[HSE06] CuO (I4/m, No. 87), Ag_Cu, 1 in 16: density of states N(E) averaged over approximately EF ± 0.4 eV = 0.325 states/eV per atom
[PBEsol] Al6NiTi (C2/m, No. 12): calculated VBM–CBM gap = 0.00 eV
[HSE06] SrCa3Si2 (Pmc21): volumetric mass density = 2.508 g cm⁻³, average nearest-neighbour interatomic distance = 3.062 Å, length of lattice vector a = 4.878 Å, unit cell dimension b = 9.075 Å, lattice parameter c = 7.897 Å, Si–neighbour distance averaged over the 9 closest atoms = 3.248 Å
[r2SCAN] ZnCrTi2 (P4/mmm, No. 123), Mo_Ti, 1 in 16: density of states N(E) averaged over approximately EF ± 0.4 eV = 0.914 states/eV per atom
[PBEsol] Ni6Co2Y4SiGe7 (I-42m, No. 121): density of states N(E) averaged over approximately EF ± 0.4 eV = 0.546 states/eV per atom, degree of spin polarisation around EF = 0.93 %, largest atomic spin magnetic moment = 0.596 μ_B, E_mix (ref. Y2CoNi3Ge4 and Y2CoNi3Si4, both P-4m2) = 0.637 meV atom⁻¹
[rev-vdW-DF2] TaScS4 (P2/m, No. 10), two-dimensional structure, 2 layers: ionization potential (IP) = 6.19 eV
[HSE06] InGa3Sb4 (R3m), neutral In-on-Ga antisite (site 6 of 6), 48-atom cell, from the pure elements (remark: doubtful: it includes the strain energy of another functional's geometry): formation energy = 0.09 eV
[PBEsol] LaPbO2Cl (P21/m), Ba substituting for La, 1 in 6 (remark: doubtful: the moment doesn't fit the electron count, so bands are partly filled on this k-mesh): total spin moment per cell = 0.896 μ_B, largest atomic spin magnetic moment = 0.176 μ_B
[SevenNet-l3i5+D3(BJ) (machine-learned potential)] PbCa2Br6 (C2/m, No. 12), two-dimensional structure, 2 layers: energy of cleavage = 0.18 J m-2
[r2SCAN+SOC] GaIn9Mg2 (P4/mmm, No. 123), Sn_In (site 1 of 4), 5.56% Sn: density of states N(E) averaged over approximately EF ± 0.4 eV = 0.405 states/eV per atom
[LDA] Sn7In2 (P-31m, No. 162), (10-10) face, 19.7 Å film: vacuum work function = 4.06 eV
[r2SCAN] Pt2La2Si3Ge (Amm2, No. 38): formation energy = -1.10 eV per atom
[r2SCAN+SOC] NbHfCN (P3m1, No. 156), (11-20) face, 6.2 Å film (remark: doubtful: it includes the strain energy of another functional's geometry): surface energy σ = 2.99 J m-2
[HSE06] BiCuBa (P-6m2, No. 187), (11-20) face, 11.6 Å film: ionization potential (IP) = 3.47 eV
[HSE06] MgB2C2 (Pnnm), (001) surface, 8.3 Å film: calculated direct band gap = 2.172 eV
[r2SCAN] CoNbHfSi2 (C2/m, No. 12), Ge_Si (next to 3 Co, 4 Hf, 1 Nb and 1 Si), 1 in 12: density of states N(E) averaged over approximately EF ± 0.4 eV = 0.546 states/eV per atom
[SG4] NiRu5Nb4 (C2/m, No. 12), (110) face, 8.0 Å film: density of states N(E) averaged over approximately EF ± 0.2 eV = 0.876 states/eV per atom
[HISS] RuV2, (0001) thin film, about 13 Å thick ({111} on the underlying cubic axes), with Nb for the outermost V: vacuum work function = 3.45 eV
[LDA] Ti7Co3 (P63mc): density of states N(E) averaged over approximately EF ± 0.4 eV = 1.245 states/eV per atom
[LDA] Sn5Ge3O8 (Pmm2, No. 25), two-dimensional structure, 2 layers (remark: doubtful): E_vac − E_CBM = 4.00 eV
[PBEsol] Ga2Pd3Ba (P6/mmm, No. 191), Au_Pd, 1 in 18: substitution energy = 0.70 eV
[HSE06] RhMo2V3 (P4/mmm, No. 123), (101) face, 11.5 Å film: calculated VBM–CBM gap = 0.00 eV
[PBEsol] CaBa3Se4 (Cmmm, No. 65), As_Se (next to 5 Ba and 1 Ca), 1 in 16: total spin moment per cell = 1 μ_B
[HSE06] HgMnTe2 (R-3m, No. 166), (11-20) face, 7.6 Å film (remark: doubtful: it includes the strain energy of another functional's geometry): surface energy σ = 0.24 J m-2
[PBEsol] Zn2AuLaGe (I4mm, No. 107), (100) face, 4.2 Å film: surface energy σ = 1.25 J m-2
[r2SCAN] Ga5Co2Ba (Immm, No. 71), (010) face, 6.9 Å film: surface energy σ = 1.08 J m-2
[HISS] Zn2CaRb2Se4 (C2/m, No. 12), (010) face, 4.1 Å film: calculated VBM–CBM gap = 3.45 eV
[r2SCAN] Al3Ir2La (Cmcm, No. 63), neutral Ir_Al (9-fold site), 24-atom cell, from the pure elements: formation energy = 1.05 eV
[HISS] Tl2NaKO2 (Cm, No. 8), (010) face, 3.5 Å film (remark: doubtful: it includes the strain energy of another functional's geometry): surface energy σ = 0.27 J m-2
[PBEsol] W2As3 (C2/m, No. 12), Co_W (6-fold site), 1 in 12: substitution energy = 0.34 eV
[r2SCAN+SOC] Zr5C4N (Immm, No. 71), (010) face, 4.6 Å film: vacuum work function = 2.63 eV
[PBEsol] In6P5As (Pm), Sn substituting for As, 1 in 4: calculated E_LUMO − E_HOMO = 0.000 eV